Computed values

Crystal & Symmetry & System & Theory & Remark & Result \\
\hline
reaction Ir(hfac)(CO)2* → Ir(CF3C(O)CC(CF3)O)(CO)2* + H* on Ir(211) precovered with 1.1 hfac per nm² & - & 1.82 nm² cell, hfac: hexafluoroacetylacetonate & r²SCAN+rVV10//rev-vdW-DF2 & the same calculation in rev-vdW-DF2 missed its lab check on clean surfaces' barriers & activation barrier from the adsorbed reactant 1.52 eV; energy of the transition state relative to the gas-phase reactant -3.22 eV; energy of the transition state less that on the clean surface, both relative to the gas 0.23 eV \\
gaseous In(SiH3) & - & name: (silyl)indium & binary-encounter-Bethe (BEB) theory on G0W0 levels//ωB97X-D3(BJ) & not checked against measurements & total electron-impact ionization cross section at 8 eV 0.210 Å²; total electron-impact ionization cross section at 10 eV 1.01 Å²; total electron-impact ionization cross section at 12 eV 1.73 Å²; total electron-impact ionization cross section at 15 eV 3.58 Å²; total electron-impact ionization cross section at 20 eV 5.97 Å²; total electron-impact ionization cross section at 30 eV 8.66 Å² \\
SiO$_2$ (amorphous, 4.1 surface OH per nm²) & - & surface O atom (bonded to Si, and to Mo of the adsorbate; 0.4 Å below the adsorbate-free surface's top heavy atom) beside the adsorbed product of the step O-H* + O-MoCl4* → (O)2MoCl3* + HCl (earlier: MoCl5 binds at O-H and loses Cl as HCl), adsorbed at a surface density of 0.69 × 10¹⁴ per cm² & r²SCAN ΔSCF on r²SCAN+rVV10 geometries & its lab check passed, but had no case like this; one small patch, and a learned potential made the glass; the surface is metastable, as it has a lower form; the product may have lower forms & core-level O 1s binding energy (from the vacuum level of the adsorbate-free surface, calibrated to one measured line) 537.99 eV; core-level O 1s binding-energy shift (relative to the substrate's own line) -0.22 eV; initial-state part of the O 1s shift (relative to the substrate's own line) 0.80 eV; final-state (screening) part of the O 1s shift (relative to the substrate's own line) -1.02 eV \\
unsupported 6-cation-layer ZrO$_2$ (-111) slab cleaved from the monoclinic P21/c phase & - & unpassivated slab, 1 Hf in place of Zr per 44 Å² in-plane cell, dopants in the innermost layers & LDA on r²SCAN+rVV10 geometries & not checked against measurements & solution energy (taking up monoclinic HfO2 and giving off monoclinic ZrO2) 0.017 eV per Hf; magnitude of the change on doping in the vacuum-level step 0.02 eV \\
C & Fd-3m & Sn on C's site next to a vacancy of C, net spin 1 μB at charge +1 and 2 μB at charge 0 & DD-r²SCAN & such values missed their lab check & emission width at 0 K (electron capture at charge +1) 0.18 eV; emission width at 0 K (hole capture at charge 0) 0.18 eV \\
P diffusion along the coincidence interface of Rh(111) with Ti-terminated TiN(111) & - & matched at 16:13 surface cells, rotated by 13.9°, TiN strained by -0.4% and -0.4% & DFT (PBEsol) & the same calculation in r2SCAN missed its lab check; an idealized interface & energy of the substitutional P above the most stable state of P there 0.00 eV; energy of the P interstitial or interstitialcy above the most stable state of P there 1.46 eV \\
zinc-blende BP & F-43m & Ni on B's site, charge +1 & r2SCAN meta-GGA & rough, as its electronic state depends on the k-points & on-site force constant of Ni (softest direction) 14.8 eV/Å²; on-site force constant of Ni (intermediate direction) 15.1 eV/Å²; on-site force constant of Ni (stiffest direction) 26.4 eV/Å² \\
gas-phase formation of GaClF$_2$ and SiCl$_3$F from GaF$_3$ and SiCl$_4$ via ligand exchange & - & - & PW6B95-D3(BJ)//ωB97X-D3(BJ) & not checked against measurements & activation enthalpy at 298 K (from separated reactants, singlet path) -13.6 kJ/mol \\
4H-carborundum & - & Si–O defect pair (Si$_\text{C}$–O$_\text{i}$), 4H polytype, charge -1, spin 1/2, on the hexagonal site of C, about Cs symmetry, nucleus: O with 4 Si at 1.82 to 1.90 Å, part of the defect, 1.82 Å from the atom with the most spin & HSE06 hybrid DFT & this charge is never the stable one & isotropic ¹⁷O hyperfine coupling a -85.8 MHz; axial ¹⁷O hyperfine coupling b (A∥ = a + 2b) -24.8 MHz; quadrupole coupling eQVzz/h of ¹⁷O -5.05 MHz; field-gradient asymmetry η 0.18; net spin on the atom (in its Voronoi cell) 0.141 electrons; net s spin on the atom (in its PAW sphere) 0.010 electrons \\
zinc-blende ZnSe & - & Se self-interstitial (Se$_\text{i}$), spin magnetic moments of 1 and 0 μB in charge states +1 and 0, respectively & HISS & such barriers missed their lab check, and real ones can be far lower & classical capture barrier from the configuration-coordinate curves (electron capture at charge +1) 2.08 eV; Marcus capture barrier (electron capture at charge +1) 2.43 eV; Marcus capture barrier (hole capture at charge 0) 0.01 eV \\
o-hafnium(IV) oxide & Pca2$_1$ & Sr–Sr defect pair (Sr$_\text{Hf}$–Sr$_\text{Hf}$), lowest-energy configuration for each charge state & r2SCAN meta-GGA & the supercell may bias an open shell's anisotropy; not checked against measurements & slope of the formation energy with tensile biaxial strain in the (001) plane (charge 0) -447 meV/%; slope of the formation energy with tensile strain under uniaxial stress along [100] (charge 0) -96 meV/% \\
wurtzite gallium mononitride & P6$_3$mc & B–Ga defect pair (B$_\text{Ga}$–Ga$_\text{i}$), charge 0, spin 1/2, about Cs symmetry, nucleus: Ga with 3 N at 1.94 to 1.95 Å and 1 B at 2.00 Å, 2.99 Å from the atom with the most spin & PBEsol on HSE06 geometries & - & quadrupole coupling eQVzz/h of ⁶⁹Ga -13.7 MHz; net spin on the atom (in its Voronoi cell) 0.096 electrons \\
clean c-TaN(100) with a distorted structure & - & Si atom (bonded to 3 Cl, and to Ta of the surface) of intact adsorbed Si2Cl6, adsorbed at a surface density of 0.65 × 10¹⁴ per cm² & RPBE ΔSCF on r²SCAN+rVV10 geometries & not checked against measurements; the thin slab distorts; the surface is metastable, as it has a lower form; partly dissociated, with a bond stretched by over 18%; the slab is probably too thin, so it may be 0.4 eV off & core-level Si 2p3/2 binding-energy shift (relative to Si bonded to 3 Cl and Si in gaseous Si2Cl6, after adding the adsorbate-free surface's work function) -3.87 eV \\
intermediate of the gas-phase protolysis IrCl(CO)3 + CH3CH(CH3)OH → Ir(CH3CH(CH3)O)(CO)3 + HCl & - & singlet, whose only reacting bonds are the old H-O and the new Ir-O, off the path & r²SCAN-D4//ωB97X-D3(BJ) & not checked against measurements & enthalpy at 298 K relative to the separated reactants 25.3 kJ/mol \\
hydrogenated amorphous silicon carbide (SiC:H) with 42% H (modelled as Si40C44H60) & - & reaction Si-C + HCl → Si-Cl + H-C of one molecule with one Si-C bond, at one 1.88 Å bond picked as typical, with the attacked Si bonded to 4 C, and the leaving C to 2 H and 2 Si at angles of 107°, 108° and 111° to the bond, with the molecule beside it, before it reacts & r²SCAN+rVV10 & the glass is a bond-switching model & distance from the attacked Si to the leaving C 1.88 Å; distance from the attacked Si to the molecule's Cl 4.54 Å; distance from the molecule's Cl to the transferred H 1.32 Å; distance from the leaving C to the transferred H 3.34 Å \\
ordered Ga$_{0.75}$Al$_{0.25}$P & P-43m & substitutional Be on the Al site (Be$_\text{Al}$), ordered alloy & DD-RSH-CAM + a hydrogenic model with r²SCAN's band mass & this method missed its lab check & transition level above valence band (0/-1) 0.08 eV; transition level below conduction band (0/-1) 2.30 eV \\
amorphous In-Ga-Zn oxide (In:Ga:Zn = 3:2:1) & - & Ga atom (neighbours O at 1.84, 1.92, 2.00 and 2.02 Å; H at 1.75 Å; nearest metal In at 3.04 Å; 1.75 Å from the defect) at an O vacancy holding one H (charge +1; as H on metal; the missing O was bonded to 2 In and 1 Ga; nearest metals Ga at 1.8 Å, In at 2.2 Å, In at 2.3 Å, In at 3.6 Å and Ga at 3.7 Å) & HSE06 on r²SCAN geometries & such values missed their lab check; a learned potential made the glass & quadrupole coupling C_Q of ⁷¹Ga -14.0 MHz; field-gradient asymmetry η 0.75 \\
wurtzite AlN & P63mc & O on N's site next to S on N's site, in its lowest form at each charge & DD-r²SCAN & the pair may not be bound; not checked against measurements & lowest principal value of the elastic dipole (positive if it expands the crystal) (charge +2, Fermi level at the valence band top) 10.2 eV; middle principal value of the elastic dipole (positive if it expands the crystal) (charge +2, Fermi level at the valence band top) 10.3 eV; highest principal value of the elastic dipole (positive if it expands the crystal) (charge +2, Fermi level at the valence band top) 24.5 eV \\
an interstitial N2 molecule in amorphous In-Ga-Zn oxide (In:Ga:Zn = 10:1:1) & - & mean over sites beside voids & HISS + transition-state theory with r²SCAN prefactors & a learned potential made the glass; not checked against measurements; a lower hop is often missed; one hop doesn't show how mobile it is & log10 of the lowest-barrier hop's rate per second (charge 0, N2 moves to another place, at 100 °C) -4.9; log10 of the lowest-barrier hop's rate per second (charge 0, N2 moves to another place, at 250 °C) 0.1; log10 of the lowest-barrier hop's rate per second (charge 0, N2 moves to another place, at 400 °C) 2.9 \\
clean Co(0001) & - & ordered monolayer of the phosphonic acid C12H24F3O3P (R-PO(OH)2 → RPO3H* + ½ H2, R = 12,12,12-trifluorododecyl), 1-molecule cell, 3.17 molecules/nm² & BEEF-vdW on rev-vdW-DF2 geometries & this kind of calculation missed its lab check; such changes were mostly too negative & change in work function on coating -0.10 eV \\
gaseous CF3O & - & name: trifluoromethoxy radical & binary-encounter-Bethe (BEB) theory on G0W0 levels//ωB97X-D3(BJ) & not checked against measurements & electron energy at the peak of the ionization cross section 119 eV \\
diffusion of the Ni vacancy along the coincidence interface of Pnma NiSi(010) with two sheets of graphene & - & matched at 4:21 surface cells, rotated by 12.6°, graphene strained by 2.4% and 1% & r²SCAN+rVV10 & the same calculation in r2SCAN missed its lab check; an idealized interface; may depend on the cell's width & segregation energy from the same defect in bulk NiSi (negative if bound) -1.46 eV \\
wurtzite-structure GaN containing 37.5 at.% zinc and 12.5 at.% molybdenum relative to total cations & - & σ = 0, Ga$_{24}$Zn$_{18}$Mo$_6$N$_{48}$ SQS (one configuration), homogeneous P reversal, wurtzite → h-BN-like → inverted wurtzite & DFT (PBEsol) & not checked against measurements; a structure wasn't relaxed in its final electronic state; a structure has almost no gap, so the k-mesh may be too coarse; an electronic state is unsure & energy of the reversed state relative to the start, with the dopants left in place 10.5 meV per formula unit \\
InP (F-43m) with Ga replacing 3.12% of the In atoms (6.1×10²⁰ cm⁻³) & - & periodically repeated neutral impurity, at the pure host's r2SCAN+rVV10 lattice constants, SOC not included & r2SCAN meta-GGA & the same calculation in HSE06 missed its lab check & calculated change in the band gap on doping (between the host-like band edges) -0.025 eV \\
gas-phase ion-pair formation e⁻ + CrO2(OH)(OtBu) → CrO(OH)(OtBu)⁺ + O⁻ + e⁻ & - & - & r²SCAN-D4//ωB97X-D3(BJ) & not checked against measurements; the double hybrid and the other functionals disagree & thermochemical threshold energy at 0 K 11.72 eV \\
product complex for the gas-phase protonolysis reaction TaH$_2$(CH$_3$O)$_3$ + H$_2$ → TaH$_3$(CH$_3$O)$_2$ + CH$_3$OH & - & S = 0 & PW6B95-D3(BJ)//ωB97X-D3(BJ) & not checked against measurements & enthalpy at 298 K relative to the separated reactants 82.9 kJ/mol \\
tin at the coincidence-lattice interface between Mo(110) and the Si-terminated (111) face of cubic 3C-SiC & - & A = 0.84 nm² per solute, coincidence lattice of 6:5 surface meshes, azimuthal rotation 19.5°, SiC strained by 2.3% and 0.2% & r2SCAN meta-GGA & not checked against measurements; an idealized interface, with no sites tried inside the SiC & segregation energy from a substitutional site in bulk Mo (negative if bound) (most stable site) -0.17 eV \\
alpha-Al2O3 & R-3c & N on O's site next to Zn on Al's site, charge +1, spin 1/2, about C1 symmetry, nucleus: O with 4 Al at 1.85 to 2.01 Å, 2.59 Å from the atom with the most spin & HSE06 hybrid DFT & this charge is never the stable one & isotropic ¹⁷O hyperfine coupling a -15.7 MHz; axial ¹⁷O hyperfine coupling b (A∥ = a + 2b) -7.84 MHz; quadrupole coupling eQVzz/h of ¹⁷O 2.17 MHz; field-gradient asymmetry η 0.42; net spin on the atom (in its Voronoi cell) 0.043 electrons; net s spin on the atom (in its PAW sphere) 0.002 electrons \\
wolfram (W) & Im-3m & randomly placed Sb atoms on W sites, defect-to-lattice-site ratio 12.0:100 & r²SCAN on PBEsol geometries & - & rough share of the projected density of states at the Fermi level (on W) 96 %; rough share of the projected density of states at the Fermi level (on Sb) 4 % \\
amorphous SiOCN containing 11 atomic percent hydrogen (modeled as Si$_{40}$O$_{40}$N$_{18}$C$_{10}$H$_{14}$) & - & reaction Si-C + HBr → Si-Br + H-C of one molecule with one Si-C bond, at one 1.88 Å bond picked as typical, with the attacked Si bonded to 2 O, 1 N and 1 C, and the leaving C to 2 H and 2 Si at angles of 106°, 106° and 129° to the bond, at the transition state & r²SCAN+rVV10 & the glass is a bond-switching model & Bader charge of the attacked Si 3.10 e; Bader charge of the leaving C -1.23 e; Bader charge of the molecule's Br -0.62 e; Bader charge of the transferred H 0.25 e \\
clean Cu(111) surface after addition of 9.1 O/nm² & - & recoil ejection of O from the surface, single recoil event of 6.88 eV, outermost O knocked outward at 0° to the surface normal, 3 O-Cu bonds to the substrate, 0.66 nm² supercell at 0 K & r²SCAN molecular dynamics & - & magnetic moment within the O's atomic spheres (at 6.1 fs) 0.00 μB; magnetic moment within the O's atomic spheres (at 13.59 fs) 0.00 μB; magnetic moment within the O's atomic spheres (at 24.32 fs) 1.12 μB; magnetic moment within the O's atomic spheres (at 35.96 fs) 1.26 μB; magnetic moment within the O's atomic spheres (at 53.2 fs) 1.37 μB \\
fluorinated wurtzite ZnO(10-10), with 11.9 F per nm² & - & ligand transfer F* + B(OCH3)3 → OCH3* + BF(OCH3)2, which hands OCH3 to a top Zn atom (originally bonded to 4 F and 1 O), 1.34 nm² cell & rev-vdW-DF2//r²SCAN+rVV10 & r2SCAN+rVV10 missed its lab check on barriers; a higher saddle may lie on the way; a lower path may exist; the surface is metastable, as it has a lower form & activation barrier (from the adsorbed state) 0.79 eV; overall barrier (largest rise from any state to a later one, desorption included) 0.84 eV \\